a dielectric-dependent hybrid+SOC predicts that the junction between AgNbO3 and CaSnO3 on KTa0.25Nb0.75O3(001) (remark: this method failed a lab check: barrier for electrons) has a CBM of CaSnO3 relative to AgNbO3 of 1.05 eV.

HSE06+SOC gives the junction between In0.75Ga0.25As0.4375P0.5625 and InP on InP(001) a CBM of InP relative to In0.75Ga0.25As0.4375P0.5625 of 0.156 eV, a VBM of In0.75Ga0.25As0.4375P0.5625 relative to InP of 0.229 eV, a calculated band gap Eg of In0.75Ga0.25As0.4375P0.5625 of 0.999 eV and a calculated band gap Eg of InP of 1.38 eV.

a dielectric-dependent hybrid+SOC predicts that the junction between AgNbO3 and SrSnO3 on Ba0.5Pb0.5TiO3(001) (remark: this method failed a lab check: barrier for electrons) has a CBM of SrSnO3 relative to AgNbO3 of 0.851 eV.

HSE06+SOC gives the junction between ZnCdTe (Zn content 56.25%) and MgSe on ZnTe(001) a CBM of MgSe relative to Zn0.5625Cd0.4375Te of 0.0827 eV, a VBM of Zn0.5625Cd0.4375Te relative to MgSe of 1.73 eV, a calculated band gap Eg of Zn0.5625Cd0.4375Te of 1.58 eV and a calculated band gap Eg of MgSe of 3.39 eV.

a dielectric-dependent hybrid+SOC gives the junction between β-(Al0.125Ga0.875)2O3 and β-(Al0.75In0.25)2O3 on β-Ga2O3(001) a CBM of β-(Al0.75In0.25)2O3 relative to β-(Al0.125Ga0.875)2O3 of 0.585 eV, a calculated band gap Eg of β-(Al0.125Ga0.875)2O3 of 5.23 eV and a calculated band gap Eg of β-(Al0.75In0.25)2O3 of 6.11 eV.

HSE06+SOC predicts that the junction between In0.3125Ga0.6875As0.125Sb0.875 and AlAsSb (Sb content 50%) on GaSb(001) has a CBM of AlAs0.5Sb0.5 relative to In0.3125Ga0.6875As0.125Sb0.875 of 0.378 eV, a VBM of In0.3125Ga0.6875As0.125Sb0.875 relative to AlAs0.5Sb0.5 of 0.609 eV, a calculated band gap Eg of In0.3125Ga0.6875As0.125Sb0.875 of 0.333 eV and a calculated band gap Eg of AlAs0.5Sb0.5 of 1.32 eV.

HSE06+SOC predicts that the junction between In0.1875Ga0.8125As0.6875Sb0.3125 and Al0.4375Ga0.5625As0.1875Sb0.8125 on InP(001) has a CBM of Al0.4375Ga0.5625As0.1875Sb0.8125 relative to In0.1875Ga0.8125As0.6875Sb0.3125 of 0.737 eV, a VBM of In0.1875Ga0.8125As0.6875Sb0.3125 relative to Al0.4375Ga0.5625As0.1875Sb0.8125 of -0.214 eV, a calculated band gap Eg of In0.1875Ga0.8125As0.6875Sb0.3125 of 0.569 eV and a calculated band gap Eg of Al0.4375Ga0.5625As0.1875Sb0.8125 of 1.09 eV.

HSE06+SOC gives the junction between AlGaN (Al content 62.5%) and GaN on AlN(0001) a CBM of GaN relative to Al0.625Ga0.375N of -0.768 eV, a calculated band gap Eg of Al0.625Ga0.375N of 4.69 eV and a calculated band gap Eg of GaN of 3.32 eV.

HSE06+SOC predicts that the junction between In0.375Ga0.625As0.0625Sb0.9375 and InAlAs (In content 50%) on In0.85Ga0.15As(001) has a CBM of In0.5Al0.5As relative to In0.375Ga0.625As0.0625Sb0.9375 of -0.133 eV, a VBM of In0.375Ga0.625As0.0625Sb0.9375 relative to In0.5Al0.5As of 0.981 eV, a calculated band gap Eg of In0.375Ga0.625As0.0625Sb0.9375 of 0.318 eV and a calculated band gap Eg of In0.5Al0.5As of 1.17 eV.

HSE06+SOC predicts that the junction between Ge and Si0.875Ge0.0625Sn0.0625 on Ge0.9Sn0.1(110) has a CBM of Si0.875Ge0.0625Sn0.0625 relative to Ge of -0.166 eV, a VBM of Ge relative to Si0.875Ge0.0625Sn0.0625 of 0.403 eV, a calculated band gap Eg of Ge of 0.429 eV and a calculated band gap Eg of Si0.875Ge0.0625Sn0.0625 of 0.666 eV.

HSE06+SOC predicts that the junction between CdSe and CdMgSe (Cd content 31.25%) on Zn0.125Cd0.875Se(001) has a CBM of Cd0.3125Mg0.6875Se relative to CdSe of 0.824 eV, a VBM of CdSe relative to Cd0.3125Mg0.6875Se of 0.453 eV, a calculated band gap Eg of CdSe of 1.37 eV and a calculated band gap Eg of Cd0.3125Mg0.6875Se of 2.65 eV.

HSE06+SOC gives the junction between InGaAs (In content 56.25%) and GaAsSb (Sb content 56.25%) on InP(001) a CBM of GaAs0.4375Sb0.5625 relative to In0.5625Ga0.4375As of 0.524 eV, a VBM of In0.5625Ga0.4375As relative to GaAs0.4375Sb0.5625 of -0.433 eV, a calculated band gap Eg of In0.5625Ga0.4375As of 0.601 eV and a calculated band gap Eg of GaAs0.4375Sb0.5625 of 0.693 eV.